Calculated properties

baddeleyite-type HfO2, (Al_Hf–Al_Hf) defect complex, net spin 1 μB at charge -1 and 0 μB at charge -2, in a metastable form at charge -2 / DD-r2SCAN (remark: one charge is never the lowest (negative U); one vibration describes it poorly; such values missed their lab check) / electron–phonon coupling strength (Huang–Rhys factor) in charge state -1, from the geometry of charge state -2 28 / effective phonon energy ħΩ in charge state -1, along the -1/-2 configuration coordinate 40 meV / electron–phonon coupling strength (Huang–Rhys factor) in charge state -2, from the geometry of charge state -1 39 / effective phonon energy ħΩ in charge state -2, along the -1/-2 configuration coordinate 50 meV / emission bandwidth at 0 K for electron capture by a center of charge -1 0.50 eV
α-Al2O3, point defect Te_O, net spin 1 μB at charge -1 and 0 μB at charge -2 / hybrid DFT (HSE06) (remark: one charge is never the lowest (negative U)) / mass-weighted atomic displacement between the relaxed -1 and -2 charge states 1.78 amu^½ Å / maximum atomic displacement between charge states -1 and -2 0.17 Å
Ga2O3 (amorphous), Ga atom (bonded to 6 O at 1.86 to 2.21 Å), defect-free, quenched sample 5 / r2SCAN with semicore states (remark: such values missed their lab check; a learned potential made the glass) / ⁷¹Ga quadrupolar coupling constant C_Q -18.7 MHz
rocksalt-structured AlN with 4.17% of its cation sites taken by In and 4.17% by Y, stress-free, one quasi-random Al44In2Y2N48 cell / r2SCAN+rVV10 (remark: not checked against measurements) / a-axis lattice constant 4.116 Å
V_As near the In0.5Al0.5As/In0.5Ga0.5As(001) interface, with the In0.5Al0.5As pseudomorphic, 9.5 Å into the In0.5Ga0.5As from interface 2, at a site bonded to 2 Ga + 2 In / TASK (remark: one site in one model; the defect moves or rebonds away from this site; not converged with the cell's size; the same calculation in HSE06 missed its lab check) / Hubbard U of the defect level, U_eff, with q = -2 as the middle charge state -0.16 eV
reaction Al(CH3CH(CH2)CH3)(iPr-amd)* → Al(iPr-amd)* + CH3CH(CH2)CH3* on Al/Cu-terminated η2-CuAl(001) (axes b < c < a), iPr-amd: N,N'-diisopropylacetamidinate / harmonic transition-state theory on r2SCAN+rVV10//rev-vdW-DF2 (remark: the same calculation in rev-vdW-DF2 missed its lab check on barriers) / 200 °C forward rate constant, log10(k/s⁻¹) 5.7 / 300 °C forward rate constant, log10(k/s⁻¹) 7.5 / 400 °C forward rate constant, log10(k/s⁻¹) 8.8 / log10 of the backward rate constant in site⁻¹ s⁻¹ at 300 °C and unit coverages 10.8
rearranged form of amorphous SiO2 with free OH, after adsorbing 5.5 HCl per nm², reaction HCl(g) → HCl(surface, split or whole), 1.45 nm² cell / rev-vdW-DF2//r2SCAN+rVV10 (remark: not checked against measurements; a rebuilt layer, which a real surface needn't reach; its edge-sharing tetrahedra may be unusually reactive; one patch of a glass that a learned potential made) / mean energy change of the reaction on going from zero to this coverage -0.77 eV / mean energy of reaction for raising the coverage from 4.1 per nm² to this value -0.39 eV
reaction MoHCp(CO)3* → MoH(cyclo[CCHCHCHCH])(CO)3* + H* on Mo(110) precovered with 11.4 H per nm², 1.75 nm² cell / optB88-vdW//rev-vdW-DF2 (remark: the same calculation in rev-vdW-DF2 missed its lab check on clean surfaces' barriers; the barrier may be far too high, as the path may not begin at the reactant's lowest pose; it binds differently on the clean surface) / transition-state energy relative to that on the clean surface, both referenced to the gas phase 1.05 eV
hydroxylated monoclinic ZrO2(-111), with 4.5 bridging OH per nm², Ru atom (bonded to 8 C) of intact adsorbed RuCpEt(CO)2, coverage 0.75 per nm² / HSE06 ΔSCF on r2SCAN+rVV10 geometries (remark: its lab check passed, but had no case like this; its calibration, in a metal, may not carry over; less sure for a transition metal in a compound) / Ru 3d5/2 BE (vs. E_vac of the adsorbate-free surface, one-point calibration to experiment) 287.00 eV
gaseous SeCl(NiPr2), name: chloro(diisopropylamido)selenium / ωB97M-V without VV10//ωB97X-D3(BJ) / electric dipole moment 3.28 D
amorphous Ga-Zn-O with Ga:Zn = 1:1, Ga atom (bonded to 4 O; 2.06 Å from the defect) at an O vacancy (charge +2; the missing O was bonded to 2 Ga and 1 Zn; nearest metals Zn at 1.5 Å, Ga at 2.1 Å, Ga at 2.9 Å, Zn at 3.1 Å and Ga at 3.3 Å) / DFT (r2SCAN) (remark: not checked against measurements; a learned potential made the glass; includes a lasting rearrangement of the glass; without the cell's charged background, about 0.2 eV higher per unit of positive charge; with the core hole its sign may differ) / initial-state ΔBE(Ga 1s) vs. the Ga mean in the defect-free film 0.04 eV / initial-state Ga 1s core-level binding energy shift relative to the same atom in the defect-free structure 0.07 eV
surface reaction SiF2N(CH3)2_ads → SiFN(CH3)2_ads + F_ads on Ti5Si3(0001), Si/Ti termination / harmonic transition-state theory on rev-vdW-DF2 (remark: this method missed its lab check on barriers; the program warned about an electronic state; the barrier may be too low, as DFT didn't follow the whole path) / 200 °C forward rate constant, log10(k/s⁻¹) 7.1 / 300 °C forward rate constant, log10(k/s⁻¹) 8.1 / 400 °C forward rate constant, log10(k/s⁻¹) 8.8 / log10 of the backward rate constant in site⁻¹ s⁻¹ at 300 °C and unit coverages 0.2
reaction Co(acac)2(g) + Si2H6(g) → Co(s) + 2 SiH3OC(CH3)(CHC(CH3)(O))(g), acac: acetylacetonate / r2SCAN+rVV10//rev-vdW-DF2 (remark: this method missed its lab check, putting depositions too far uphill) / E_elec(products) − E_elec(reactants) -0.83 eV / Gibbs reaction energy at 200 °C, all gases at 1 bar each -0.88 eV / Gibbs reaction energy at 300 °C, all gases at 1 bar each -0.90 eV / Gibbs reaction energy at 400 °C, all gases at 1 bar each -0.92 eV
product complex of the gas-phase ligand exchange Rh(Me-amd)(CO)2 + Si2H6 → RhH(CO)2 + CH3NC(CH3)N(CH3)SiH2SiH3, singlet; Me-amd: N,N'-dimethylacetamidinate / ωB97M-V//ωB97X-D3(BJ) (remark: not checked against measurements) / enthalpy relative to the separated reactants at 298 K -47.9 kJ/mol
tetragonal ZrSiO4 (I41/amd, #141), (La_Zr–La_Zr) defect complex, charge +2, spin 2, about C2 symmetry, nucleus: O with 1 Si at 1.65 Å and 2 Zr at 2.20 to 2.30 Å, 2.3 Å from the atom with the most spin, mean of 2 alike / hybrid DFT (HSE06) (remark: the defect's images may have set the spin's place) / net p-electron spin within the atom's projector augmented-wave sphere 0.246 electrons
bare Ge(100) slab with p(2×2) dimer buckling, Zr atom (in Cl3Zr; bonded to 3 Cl, and to 3 Ge of the surface) of the adsorbed product of the step ZrCl4 → ZrCl3* + Cl*, coverage 0.78 per nm² / r2SCAN ΔSCF on r2SCAN+rVV10 geometries (remark: not checked against measurements; the product may have lower forms; less sure, as electrons probably drifted into a level that the hole pulls down; less sure for a transition metal in a compound) / Zr 3d5/2 binding energy shift relative to Zr bonded to 4 Cl in gas-phase ZrCl4 -3.76 eV / core-hole screening part of the Zr 3d5/2 CLS relative to Zr coordinated to 4 Cl in an isolated ZrCl4 molecule -2.80 eV
amorphous Ga-Zn-O with Ga:Zn = 2:1, Ga atom (neighbours O at 1.83, 1.87 and 1.91 Å; H at 1.65 Å; nearest metal Zn at 2.89 Å; 1.65 Å from the defect) at an O vacancy holding one H (charge -1; as H on metal; the missing O was bonded to 2 Ga and 1 Zn; nearest metals Ga at 1.4 Å, Zn at 1.8 Å, Ga at 2.2 Å, Ga at 3.1 Å and Ga at 3.2 Å) / HSE06 ΔSCF on r2SCAN geometries (remark: not checked against measurements; a learned potential made the glass; metals trap two of the electrons; without the cell's charged background, about 0.2 eV higher per unit of positive charge) / Ga 2p core-level binding energy shift relative to the Ga average in the defect-free film 0.49 eV
aqueous Ti-O scission with F⁻ as the etching species (Ti(OH)3-OTi(OH)3 cluster for TiO2), 6 further explicit waters, etchant at 1 mol/L, a path on which the metal first binds the new group / PBE0-D3(BJ)/SMD//B3LYP-D4 (remark: this method missed its lab check; the change with temperature is unreliable; the metal has fewer neighbors than in many solids, so may react far more easily than its film; the metal may hold too few waters; ωB97M-V's barriers on metals are below measured ones; forms with a further bridge, which can be much lower, were left out) / log10 k (Eyring, per bond, k in s⁻¹, 80 °C, 1 M etchant) 5.2
reaction Si(SiH3)F2-SiH3 + OH⁻ (Si-Si cleavage, aqueous, Si cluster model), 4 further explicit waters, etchant at 1 mol/L, associative path / LC-ωPBE-D3(BJ)/SMD//B3LYP-D4 (remark: this method missed its lab check; the change with temperature is unreliable) / log10 k (Eyring, per bond, k in s⁻¹, 80 °C, 1 M etchant) 4.2
substrate-free film of 2 cation layers cut parallel to (100) from crystalline SnO2 of the α-PbO2 structure type (Pbcn), indexed on a 4.7 × 5.7 × 5.2 Å cell, bare / r2SCAN+rVV10 (remark: not checked against measurements) / average metal–oxygen bond distance for surface O bonded to 2 cations 1.96 Å / avg. Bader charge of surface O (CN = 2) -1.15 e / average metal–oxygen bond distance for surface O bonded to 3 cations 2.07 Å / avg. Bader charge of surface O (CN = 3) -1.29 e
diamond cubic Si (Fd-3m), Ga on Si's site next to interstitial Co, charge 0, spin 1, about C3v symmetry, nucleus: Ga with 4 Si at 2.35 to 2.45 Å and 1 Co at 2.43 Å, part of the defect, 2.43 Å from the atom with the most spin / DD-PBE0 on HSE06 geometries / N↑ − N↓ in the atom's Voronoi cell 0.072 electrons
gas-phase dissociative ionization e⁻ + YEt2(NH2) → YEt(NH2)⁺ (rearranged) + C2H5 + 2 e⁻ / ωB97M-V//ωB97X-D3(BJ) (remark: not checked against measurements) / thermodynamic threshold energy at 0 K 7.98 eV
GaSb (F-43m), recoiling Ga atom, bonded to 4 Sb, 144-atom cell at 0 K, kicked about 3° off [111], 3° from pointing at a bonded neighbour, on a line that passes 0.1 Å from the Sb atom 2.6 Å ahead, one trajectory after a recoil of 14.3 eV / r2SCAN molecular dynamics (remark: the pseudopotentials are a few % off in the closest collision) / displacement of the primary knock-on atom from its lattice site at 6.61 fs 0.41 Å / displacement of the primary knock-on atom from its lattice site at 8.47 fs 0.52 Å / displacement of the primary knock-on atom from its lattice site at 12.41 fs 0.74 Å / displacement of the primary knock-on atom from its lattice site at 17.16 fs 0.95 Å / displacement of the primary knock-on atom from its lattice site at 26.77 fs 1.06 Å / displacement of the primary knock-on atom from its lattice site at 38.44 fs 0.87 Å
[Pb(SO4)(OH)(H2O)]⁻(aq), distorted trigonal pyramidal, singlet, ligand bound by 1 sulfuryl O; ligand, in any protonation state: sulfate / B3LYP-D4/C-PCM with no outer waters / highest harmonic vibrational frequency 3792 cm^-1